DFT results

SnPbGe4 in Cm was studied in LDA, where its density of states within about 0.4 eV of the Fermi level equals 0.123 states/eV per atom and its highest zone-centre vibration of the computed cell equals 274.6 cm⁻¹.
Within r2SCAN, PdCd2Ga in Fmmm (on the lattice of PdAu2Ga) is found to have a density of states within about 0.4 eV of the Fermi level of 0.307 states/eV per atom and a highest zone-centre vibration of the computed cell of 216.7 cm⁻¹.
Within vdW-DF3-opt1, Mo8NbTa in Cmmm is found to have a density of states within about 0.4 eV of the Fermi level of 0.541 states/eV per atom.
Within HSE06, Cu10PtCo in C2/m is found to have a density of states within about 0.4 eV of the Fermi level of 0.232 states/eV per atom, a spin polarisation near the Fermi level of -4.28 %, a largest spin moment on one atom of 2.013 μB and an energy of mixing from PtCu5 and CoCu5 in the Cmmm structure of -2.872 meV/atom.
Within r2SCAN+D3(BJ), HfMoTiN3 in P-3m1 is found to have a density of states within about 0.4 eV of the Fermi level of 0.472 states/eV per atom.
Within r2SCAN+D3(BJ), Sc4Zn3AgSn4 in Imm2 is found to have a density of states within about 0.4 eV of the Fermi level of 0.393 states/eV per atom.
Mn3V2Hf in P4/mmm was studied in r2SCAN (remark: doubtful), where its density of states within about 0.4 eV of the Fermi level equals 0.664 states/eV per atom, its spin polarisation near the Fermi level equals -8.20 %, its highest zone-centre vibration of the computed cell equals 283.5 cm⁻¹ and its largest spin moment on one atom equals 3.112 μB.
Within r2SCAN, Ga2AlCo4Ge in Pmmm is found to have a density of states within about 0.4 eV of the Fermi level of 0.416 states/eV per atom, a spin polarisation near the Fermi level of 26.29 %, a highest zone-centre vibration of the computed cell of 356.0 cm⁻¹ and a largest spin moment on one atom of 0.695 μB.